1. Mg3Sn in P63/mmc, (0001) surface, 15.6 Å film: PBEsol work function 3.74 eV
2. strontium disilicide(11-20) surface in P-3m1, no. 164, 9.9-Å-thick slab: vdW-DF-cx work function 3.27 eV
3. CuSnO2 in P4mm, no. 99, free-standing 2D crystal, layer count 1: PBEsol work function 5.11 eV
4. Ga8LaNa(0 1 0) surface in C2/m, no. 12, 8.9-Å-thick slab: PBE work function 3.89 eV
5. Ag2Mg(0 0 1) surface in Cmcm, no. 63, 7.1-Å-thick slab: PBE (remark: doubtful: the k-mesh, or the interpolation on it, may be too coarse) work function 4.25 eV
6. ordered Zr0.5Ti0.5SnSe4 in P2/m, no. 10, free-standing 2D crystal, 2 monolayers: PBE+D3(BJ) work function 5.72 eV
7. germanium selenide, copper replacing germanium (Cu_{Ge}) in a sheet, 1/16 substitution: PBEsol work function 4.70 eV
8. Cd3Nb, (111)-cut slab, ~12 Å thick, outermost Cd replaced by Zn: PBE work function 3.81 eV
9. MoHfCN(11-20) surface in P3m1, no. 156, 4.5-Å-thick slab: PBEsol work function 3.86 eV
10. Nb5Sb4(0 0 1) surface in I4/m, no. 87, 3.6-Å-thick slab: PBE work function 4.23 eV
11. PdTiSi2(0 1 0) surface in P2_1/m, no. 11, 7.0-Å-thick slab: PBEsol work function 4.54 eV
12. Nb2CN(0 1 0) surface in C2/m, no. 12, 4.7-Å-thick slab: PBE work function 3.96 eV
13. Au, (111) film, about 12 Å thick: PBEsol (remark: doubtful) work function 5.24 eV
14. corundum V2O3 in R-3c, (0001) surface, 9.5 Å film: PBEsol work function 3.29 eV; vs measured: V2O3 (R-3c): work function = 4.9 eV (average for clean surface)
15. In, (10-11) film, about 12 Å thick: r²SCAN+rVV10 work function 3.85 eV
16. tantalum, (110)-cut slab, ~14 Å thick, outermost Ta replaced by Mo: r²SCAN work function 4.45 eV